Crystal, Symmetry, Case, Theory, Remark, Result
gaseous BH(OH2), -, name: aquahydridoboron, PBE0-D3(BJ)//ωB97X-D3(BJ), not checked against measurements; a structure keeps a stray imaginary mode; the neutral has a lower form, vertical ionization energy 6.98 eV; adiabatic ionization energy 6.44 eV
H⁺ release in aqueous medium ([Si(C2H3O2)2(OH)2] + H2O ⇄ [Si(C2H3O2)2(OH)3]⁻ + H⁺), -, "ligand, in any protonation state: acetate", DLPNO-CCSD(T)/CBS//B3LYP-D4 plus ωB97M-V/SMD solvation with no outer waters and a literature proton hydration energy, the same calculation in ωB97M-V/SMD missed its lab check; the method's mean absolute error on like measurements is 4.4 log units, pKa at 25 °C 4.4
Ir_2/1T-SnS2 (monolayer), -, "lowest-energy isomer located, incl. any surface reaction", r2SCAN+rVV10, "it reacts with the surface, and a lower structure may well be missing", shortest Ir-Ir distance within the cluster 2.82 Å; shortest distance to a surface S atom 2.24 Å; net Bader charge on the cluster 0.03 e; net Hirshfeld spin moment on the cluster 0.0 μB; adhesion energy against the free cluster frozen in this shape (positive if bound) 10.64 eV
monoclinic HfO2, -, "ruthenium interstitial, charge +2, spin 1, about Ci symmetry, nucleus: Ru with 4 O at 2.00 Å and 2 Hf at 2.56 to 2.57 Å, part of the defect and with the most spin", PBEsol on HSE06 geometries, the ground state is unsure, net spin on the atom (in its Voronoi cell) 1.493 electrons
a-InGaZnO (In:Ga:Zn = 5:1:6), -, "In atom (bonded to 6 O; 3.16 Å from the defect) at interstitial H (charge -1; as H on metal; nearest metals Ga at 1.6 Å, Ga at 2.4 Å, Zn at 2.4 Å, Zn at 2.9 Å and In at 3.2 Å)", LAK on r2SCAN geometries, "such values missed their lab check, which had only other elements; a learned potential made the glass; usually not the lowest form at this charge; the sign means little, as η is near 1", quadrupole coupling C_Q of ¹¹⁵In -236 MHz
methylated amorphous SiO2 with 2.8 Si-CH3/nm² and 1.4 OH/nm² (model of SiOCH), -, "reaction Ru(tmm)(CO)3 → Ru(tmm)(CO)2* + CO (Ru(tmm)(CO)3 = tricarbonyl(trimethylenemethane)ruthenium) at a full inhibitor layer of (dimethylamino)trimethylsilane (bound by SiMe3(NMe2) + H* → SiC3H9* + C2H7N; 0.7 per nm²), lateral cell area 1.45 nm², under 10 Pa of gas", transition-state theory on r2SCAN+rVV10, not checked against measurements; one patch of a glass that a learned potential made; the slab may have a lower form; with estimated vibrations, log10 of the rate constant of desorption of the gaseous product in s⁻¹ (250 °C) 12.2; log10 of the reaction probability per collision (250 °C) -18.3
cyclo[CH(O)CHCHCHCHCH] adsorbed on Rh(211), -, -, rev-vdW-DF2, -, net Bader charge on the adsorbate -0.52 e; work function change on adsorption (one adsorbate per 1.07 nm²) -0.49 eV; highest harmonic wavenumber of the adsorbate 3037 cm-1
"Si(001)-(2×1):H with one As atom immediately below the reaction site, which is itself not part of the H coverage", -, "reaction Cl* + H* → HCl(g) (recombinative desorption) at the two atoms of one dimer (Si-Cl and Si-H), in-plane supercell area 2.36 nm²", r2SCAN+rVV10, -, Cl-H distance at the transition state (a bond that the reaction forms) 1.62 Å; Si-H distance at the transition state (a bond that the reaction breaks) 1.72 Å; Si-Cl distance at the transition state (a bond that the reaction breaks) 3.37 Å; lower bound on the transition state's imaginary frequency 608 cm-1
aqueous cleavage of the B-O bond of B(OH)2-OSi(OH)3 (a cluster model of borosilicate glass) by HF with HCl, -, "extra explicit H2O: 3, etchant: 1 mol/L, preassociated, mechanism: associative", PBE0-D3(BJ)/SMD//B3LYP-D4, this method missed its lab check, "Gibbs energy of the reactant complex relative to the separated reactants (25 °C) 17.7 kJ/mol; Gibbs energy of the first transition state relative to the separated reactants (B-F forms and H transfer, 25 °C) 36.5 kJ/mol; Gibbs energy of the first intermediate relative to the separated reactants (adduct, 25 °C) 24.3 kJ/mol; Gibbs energy of the second intermediate relative to the separated reactants (adduct, 25 °C) 25.2 kJ/mol; Gibbs energy of the third transition state relative to the separated reactants (B-O breaks, 25 °C) 32.2 kJ/mol; Gibbs energy of the product complex relative to the separated reactants (25 °C) 10.6 kJ/mol"
conversion of adsorbed N2H4 to 2 NH2 adsorbates on acac/Ru(0001) at a surface ligand density of 2.5 nm⁻², -, "1.59 nm² cell, acac: acetylacetonate", optB88-vdW//rev-vdW-DF2, the same calculation in rev-vdW-DF2 missed its lab check on clean surfaces' barriers, activation barrier from the adsorbed reactant 0.63 eV; reverse activation barrier from the separately adsorbed products 1.67 eV
C, "Fd-3m, no. 227", "substitutional arsenic atom, charge 0, spin 1/2, about C3v symmetry, nucleus: As with 4 C at 1.77 to 1.79 Å, part of the defect and with the most spin", DD-PBE0 on HSE06 geometries, the cell is far too small for this state; the isotropic part lacks core polarization, isotropic ⁷⁵As hyperfine coupling a 7.33 MHz; axial ⁷⁵As hyperfine coupling b (A∥ = a + 2b) 29.6 MHz
bond scission in a free MnCl(CO)5 molecule to form MnCl(CO)4 and CO, -, -, r2SCAN-D4//ωB97X-D3(BJ), not checked against measurements, bond dissociation energy at 0 K 1.29 eV
a-InGaZnO (In:Ga:Zn = 1:1:2), -, "Ga atom (bonded to 5 O; 3.69 Å from the defect) at interstitial H (charge -1; as a hydroxyl; nearest metals Zn at 2.4 Å, Zn at 2.5 Å, Zn at 2.6 Å, In at 2.8 Å and Zn at 3.1 Å)", HSE06 on r2SCAN geometries, "such values missed their lab check; a learned potential made the glass; it may ionize in a larger cell; metals trap two of the electrons, and in HSE06 such forms are almost never as stable as charge +1", quadrupole coupling C_Q of ⁷¹Ga -11.7 MHz
(010) YF3, -, "reaction Y(PMe3)* + 3 F* → Y vacancy + YF3(PMe3)(g) at a top Y atom (originally bonded to 8 F), 1.66 nm² slab cell", RPBE//r2SCAN+rVV10, not checked against measurements, desorption energy of the etch product 2.68 eV
amorphous InGaZnO4 (cooled at 3 K/ps), -, "Zn atom (bonded to 5 O at 1.99 to 2.20 Å), defect-free, quenched sample 1", LAK on r2SCAN geometries, such values missed their lab check; a learned potential made the glass, quadrupole coupling C_Q of ⁶⁷Zn -12.5 MHz
β-Si3N4, "P63/m, no. 176", "pair made of the hydrogen interstitial and carbon at the silicon position, spin-polarized, total moment 0 μB at charge state -1 and 1 μB at charge state -2", HISS, it has rearranged away from the named sites; one charge is never the lowest (negative U), mass-weighted displacement ΔQ between the charge states (-1/-2) 3.63 amu^½ Å; largest displacement of an atom between the charge states (-1/-2) 0.64 Å
the Si adatom on Ir/Si-terminated MnP-type IrSi(010), -, ideal cut, RPBE + transition-state theory with r2SCAN vibrations, "the same calculation in r2SCAN missed its lab check on pure metals' adatoms; the perfect crystal would probably distort at 0 K; this ideal face wouldn't be stable in equilibrium; the crystal distorts easily, so it may depend on the cell", log10 of the defect's own diffusion coefficient in cm²/s at 300 °C (across [100]) -9.6
"Si:B (Fd-3m, [B] = 7.7×10²⁰ cm⁻³, 1.56% of Si sites)", -, "periodic dopants in charge state q = 0, undoped lattice parameters from r2SCAN, w/o SOC", TASK on r2SCAN geometries, not checked against measurements, Fermi level below the valence band edge (undoped host with as many holes in jellium) 0.290 eV
Si–O cleavage reaction Si(OSiH3)2(CH3)–OSiH3 + HF + HCl in water (cluster model of low-k OSG), -, "extra explicit H2O: 3, etchant: 1 mol/L, preassociated, mechanism: associative", LC-ωPBE-D3(BJ)/SMD//B3LYP-D4, this method missed its lab check; the change with temperature is unreliable, "log10 of the Eyring rate per bond in s⁻¹ (80 °C, 1 mol/L of preassociated etchant) -0.8"
MoO2I2/Mo(111) adsorption system, -, -, rev-vdW-DF2, "a bond is so stretched that an adsorbate may be little more than its pieces; some starts fell apart, so it may be short-lived", zero-point energy change on adsorption 0.01 eV; net Bader charge on the adsorbate -2.13 e; work function change on adsorption (one adsorbate per 1.2 nm²) 0.24 eV; highest harmonic wavenumber of the adsorbate 538 cm-1
t-HfO2:Be (P42/nmc) with 3.12% Be on the cation sublattice and 1.56% charge-compensating V_O on the O sublattice, -, "unstressed, disorder represented by a single Hf31BeO63 quasirandom cell", LDA, "not checked against measurements; the tetragonal cell is distorted, and is tetragonal only on average; the cell is held, and may deform if free", mean optical permittivity 5.09
bare tungsten(110), -, "HfCl4 adsorbed on a full inhibitor layer of butyltrihydroxysilane (bound by Si(nBu)(OH)3 → SiC4H11O3* + ½ H2; 5.4 per nm²), less one molecule per cell,, in-plane cell area 1.48 nm²", transition-state theory on optB88-vdW//r2SCAN+rVV10, not checked against measurements; the reference layer relaxed to a lower form; with estimated vibrations, log10 of the rate constant of molecular desorption in s⁻¹ (150 °C) 11.4; log10 of the rate constant of molecular desorption in s⁻¹ (250 °C) 12.4; log10 of the rate constant of molecular desorption in s⁻¹ (350 °C) 13.0
CH3NHCCH* → CH3NCCH* + H* on Al/Co-terminated CoAl(110), -, -, harmonic transition-state theory on rev-vdW-DF2, this method missed its lab check on barriers, "log10 of the forward rate constant in s⁻¹ (200 °C) 6.1; log10 of the forward rate constant in s⁻¹ (300 °C) 7.3; log10 of the forward rate constant in s⁻¹ (400 °C) 8.1; log10 of the backward rate constant in s⁻¹ (300 °C, per site at unit coverages) 5.5; log10 of the reaction probability per collision from the gas (300 °C) 0.0"
N vacancy in the near-interface region of Si3N4 on polar-face GaN, -, "GaN (000-1) N-face against Si3N4, interface 2, 6.0 Å into GaN, site bonded to 4 Ga", TASK, one site in one model; the same calculation in HSE06 missed its lab check, effective correlation energy U (charge +2) -0.11 eV; effective correlation energy U (charge +1) 2.91 eV; effective correlation energy U (charge 0) 0.08 eV